DFT results

## SrPdAgZn (R3m)
r2SCAN results
perceptual lightness L*: 82
redness (a*): 3
yellowness (b*): 11
C* (CIELAB color): 12

## CaCu2Al10 (Fmmm)
r2SCAN results
perceptual lightness L*: 90
redness (a*): 0.00
yellowness (b*): -1
C* (CIELAB color): 1

## Hf3N (R-3c)
r2SCAN results
perceptual lightness L*: 75
redness (a*): -1
yellowness (b*): 1
C* (CIELAB color): 1

## Sc4Rh2CuGa (R-3m)
r2SCAN results
perceptual lightness L*: 64
redness (a*): 9
yellowness (b*): -3
C* (CIELAB color): 10

## Fe3Ge (Pmmn)
r2SCAN results
perceptual lightness L*: 78
redness (a*): 0.00
yellowness (b*): 3
C* (CIELAB color): 3

## ZrRh2Ir (P4/mmm)
r2SCAN results
perceptual lightness L*: 77
redness (a*): 11
yellowness (b*): -2
C* (CIELAB color): 12

## HfPdGe (P-62m)
r2SCAN results
perceptual lightness L*: 74
redness (a*): -2
yellowness (b*): 0.00
C* (CIELAB color): 2

## BaPdCuGe2 (I-4m2)
r2SCAN results
perceptual lightness L*: 78
redness (a*): 0.00
yellowness (b*): 5
C* (CIELAB color): 5

## ZnGaCr4S8 (F-43m)
r2SCAN results
perceptual lightness L*: 61
redness (a*): -2
yellowness (b*): -2
C* (CIELAB color): 3

## ScNi2RuC (P4/mmm)
r2SCAN results
perceptual lightness L*: 76
redness (a*): 1
yellowness (b*): 4
C* (CIELAB color): 4

## MgVPd2 (P4/mmm)
r2SCAN results
perceptual lightness L*: 83
redness (a*): -1
yellowness (b*): 4
C* (CIELAB color): 4

## Hf2MoRu (P4/mmm)
r2SCAN results
perceptual lightness L*: 78
redness (a*): -2
yellowness (b*): 3
C* (CIELAB color): 4

## V3Fe (P4/mmm)
r2SCAN results
perceptual lightness L*: 79
redness (a*): 3
yellowness (b*): 1
C* (CIELAB color): 3

## Ag3In (C2/m)
r2SCAN results
perceptual lightness L*: 90
redness (a*): 0.00
yellowness (b*): 2
C* (CIELAB color): 2

## Zr2MnZn (P4/mmm)
r2SCAN results
perceptual lightness L*: 77
redness (a*): 0.00
yellowness (b*): 7
C* (CIELAB color): 7

## NiPd3P2 (Ibam)
r2SCAN results
perceptual lightness L*: 72
redness (a*): 4
yellowness (b*): 4
C* (CIELAB color): 6

## Y2Rh3Pt (R-3m)
r2SCAN results
perceptual lightness L*: 83
redness (a*): 2
yellowness (b*): 0.00
C* (CIELAB color): 2

## Ca2RhAg3 (R-3m)
r2SCAN results
perceptual lightness L*: 85
redness (a*): -3
yellowness (b*): 0.00
C* (CIELAB color): 3

## Tb2CdGe2 (P4/mbm)
r2SCAN results
perceptual lightness L*: 76
redness (a*): -2
yellowness (b*): 0.00
C* (CIELAB color): 2

## Sc3NiSi2 (Pnma)
r2SCAN results
perceptual lightness L*: 75
redness (a*): 2
yellowness (b*): 4
C* (CIELAB color): 4

## Co5Pt (P-62m)
r2SCAN results
perceptual lightness L*: 87
redness (a*): -2
yellowness (b*): 3
C* (CIELAB color): 3

## Hf2NiPt5 (Pbam)
r2SCAN results
perceptual lightness L*: 80
redness (a*): 3
yellowness (b*): -2
C* (CIELAB color): 3

## Mg3Ni2Ga3 (Cmcm)
r2SCAN results
perceptual lightness L*: 82
redness (a*): 4
yellowness (b*): 7
C* (CIELAB color): 8

## Fe3Co (Cmmm)
r2SCAN results
perceptual lightness L*: 79
redness (a*): 2
yellowness (b*): 3
C* (CIELAB color): 3